Calculated properties

With r2SCAN+rVV10, we obtain for Ta2PdS5 (Cmcm) an elongation of the crystal's equilibrium form of 1.33, a flatness of the equilibrium crystal shape of 3.52, a percentage of total facet area from the dominant form in the equilibrium morphology of 60 %, a weighted surface energy γ̄ (Wulff shape) of 0.35 J/m^2, a 5 nm particle formation energy of -0.895 eV atom⁻¹ and a Wulff shape sphericity Ψ of 0.68.
Calculations on Ti4NbC4 (I4/m) with DFT (r2SCAN) yield an elongation of the crystal's equilibrium form of 1, a flatness of the equilibrium crystal shape of 1.12, a percentage of total facet area from the dominant form in the equilibrium morphology of 63 %, a weighted surface energy γ̄ (Wulff shape) of 2.008 J/m^2, a 5 nm particle formation energy of -0.670 eV atom⁻¹ and a Wulff shape sphericity Ψ of 0.81.
With DFT (r2SCAN), we obtain for AlRu2O6 (P321) an elongation of the crystal's equilibrium form of 1, a flatness of the equilibrium crystal shape of 1.04, a weighted surface energy γ̄ (Wulff shape) of 1.51 J/m^2, a 5 nm particle formation energy of -1.583 eV atom⁻¹, a Wulff shape sphericity Ψ of 0.94 and a proportion of the equilibrium crystal habit covered by {0001} faces of 0.3 %.
Calculations on Zr4AlC2 (Cmcm) with DFT (r2SCAN) yield an elongation of the crystal's equilibrium form of 1.02, a flatness of the equilibrium crystal shape of 1.022, a percentage of total facet area from the dominant form in the equilibrium morphology of 41 %, a weighted surface energy γ̄ (Wulff shape) of 1.93 J/m^2, a 5 nm particle formation energy of -0.466 eV atom⁻¹ and a Wulff shape sphericity Ψ of 0.91.
With DFT (r2SCAN), we obtain for Na2Cu3Ge4O12 (P-1) (remark: with most of the surface rearranged) an elongation of the crystal's equilibrium form of 1.06, a flatness of the equilibrium crystal shape of 1.376, a weighted surface energy γ̄ (Wulff shape) of 0.86 J/m^2 and a 5 nm particle formation energy of -1.454 eV atom⁻¹.
Calculations on BaAs2P (C2/m) with r2SCAN+rVV10 yield an elongation of the crystal's equilibrium form of 1.1, a flatness of the equilibrium crystal shape of 1.181, a percentage of total facet area from the dominant form in the equilibrium morphology of 27 %, a weighted surface energy γ̄ (Wulff shape) of 0.61 J/m^2, a 5 nm particle formation energy of -0.659 eV atom⁻¹ and a Wulff shape sphericity Ψ of 0.92.
Calculations on CaCN2 (R-3m) with DFT (r2SCAN) yield an elongation of the crystal's equilibrium form of 1.64, a flatness of the equilibrium crystal shape of 1, a percentage of total facet area from the dominant form in the equilibrium morphology of 100 %, a weighted surface energy γ̄ (Wulff shape) of 0.49 J/m^2, a 5 nm particle formation energy of -0.956 eV atom⁻¹ and a Wulff shape sphericity Ψ of 0.77.
With DFT (r2SCAN), we obtain for LiAuGa (P-6m2) an elongation of the crystal's equilibrium form of 1, a flatness of the equilibrium crystal shape of 1.639, a weighted surface energy γ̄ (Wulff shape) of 0.72 J/m^2, a 5 nm particle formation energy of -0.344 eV atom⁻¹ and a Wulff shape sphericity Ψ of 0.92.
Calculations on AgGa5Se8 (P-42m) with r2SCAN+rVV10 yield an elongation of the crystal's equilibrium form of 1, a flatness of the equilibrium crystal shape of 1.585, a percentage of total facet area from the dominant form in the equilibrium morphology of 35 %, a weighted surface energy γ̄ (Wulff shape) of 0.54 J/m^2, a 5 nm particle formation energy of -0.528 eV atom⁻¹ and a Wulff shape sphericity Ψ of 0.91.
Calculations on Cu8Al3 (C2/m) with r2SCAN+rVV10 yield an elongation of the crystal's equilibrium form of 1.03, a flatness of the equilibrium crystal shape of 1, a weighted surface energy γ̄ (Wulff shape) of 1.789 J/m^2, a 5 nm particle formation energy of -0.022 eV atom⁻¹ and a Wulff shape sphericity Ψ of 0.92.
With DFT (r2SCAN), we obtain for Cr3Te4 (C2/m) an elongation of the crystal's equilibrium form of 1.4, a flatness of the equilibrium crystal shape of 1.63, a percentage of total facet area from the dominant form in the equilibrium morphology of 39 %, a weighted surface energy γ̄ (Wulff shape) of 0.33 J/m^2, a 5 nm particle formation energy of -0.383 eV atom⁻¹ and a Wulff shape sphericity Ψ of 0.79.
With DFT (r2SCAN), we obtain for IrZn3 (I4/mmm) an elongation of the crystal's equilibrium form of 1, a flatness of the equilibrium crystal shape of 1, a weighted surface energy γ̄ (Wulff shape) of 1.36 J/m^2, a 5 nm particle formation energy of -0.114 eV atom⁻¹ and a Wulff shape sphericity Ψ of 0.93.
Calculations on tau-boride Nb2Co21B6 with DFT (r2SCAN) yield an elongation of the crystal's equilibrium form of 1, a flatness of the equilibrium crystal shape of 1, a weighted surface energy γ̄ (Wulff shape) of 2.84 J/m^2, a 5 nm particle formation energy of 0.023 eV atom⁻¹, a Wulff shape sphericity Ψ of 0.99 and a proportion of the equilibrium crystal habit covered by {100} faces of 6 %.
Calculations on RbY3Pt8 (R3m) with DFT (r2SCAN) yield an elongation of the crystal's equilibrium form of 1, a flatness of the equilibrium crystal shape of 1.288, a percentage of total facet area from the dominant form in the equilibrium morphology of 27 %, a weighted surface energy γ̄ (Wulff shape) of 1.07 J/m^2, a 5 nm particle formation energy of -0.740 eV atom⁻¹ and a Wulff shape sphericity Ψ of 0.94.
With DFT (r2SCAN), we obtain for Y4BeS2 (Cmcm) an elongation of the crystal's equilibrium form of 1, a flatness of the equilibrium crystal shape of 1.15, a percentage of total facet area from the dominant form in the equilibrium morphology of 42 %, a weighted surface energy γ̄ (Wulff shape) of 0.974 J/m^2, a 5 nm particle formation energy of -1.100 eV atom⁻¹ and a Wulff shape sphericity Ψ of 0.91.
Calculations on Y3CuO (Cmcm) with DFT (r2SCAN) yield an elongation of the crystal's equilibrium form of 1.03, a flatness of the equilibrium crystal shape of 1.01, a percentage of total facet area from the dominant form in the equilibrium morphology of 21 %, a weighted surface energy γ̄ (Wulff shape) of 1.149 J/m^2, a 5 nm particle formation energy of -1.166 eV atom⁻¹ and a Wulff shape sphericity Ψ of 0.97.